Computed values

Ir$_2$FeTi$_3$(101) surface [P4/mmm], t$_{film}$ = 5.6 Å by HSE06 hybrid DFT => work function 3.66 eV
Sc5RuAl4 [P4/mmm], (110) surface, 4.7 Å film by optPBE-vdW => work function 3.66 eV
ZrRu2Si2, (100) film, about 8 Å thick (on the ordered crystal's own axes), with Pd for the outermost Ru by DFT (PBEsol) => work function 4.73 eV
ZnAgAu$_2$(11$\bar{2}$0) surface [R$\bar{3}$m], t$_{film}$ = 5.8 Å by DFT-LDA => work function 4.52 eV
Ru$_5$Nb$_3$Ti$_2$, film, in (100) orientation,, film thickness ~13 Å, {211}-oriented with respect to the parent cubic axes, Ni in place of the outermost Ru by HSE06 hybrid DFT => work function 3.86 eV
Ni$_3$Mg(0001) surface [P6$_3$/mmc], t$_{film}$ = 6.2 Å by SOGGA => work function 4.37 eV
Ga$_2$ZnIr$_3$(110) surface [P4/mmm], t$_{film}$ = 4.3 Å by r2SCAN meta-GGA => work function 4.98 eV
CuP$_4$, film, in (010) orientation,, thickness ≈ 7 Å by BEEF-vdW => work function 5.33 eV
HoRu2Ge2 [I4/mmm], (100) surface, 8.4 Å film by DFT (PBEsol) => work function 4.34 eV
AgCaF$_4$(101) surface [I4$_1$/a], t$_{film}$ = 9.9 Å by DFT (PBEsol) => work function 6.90 eV
AlGaAu$_2$Ba(100) surface [P4/nmm], t$_{film}$ = 9.2 Å by HISS => work function 3.53 eV
Ga$_2$In$_2$La$_3$(001) surface [C2/m], t$_{film}$ = 7.8 Å by r2SCAN meta-GGA => work function 3.18 eV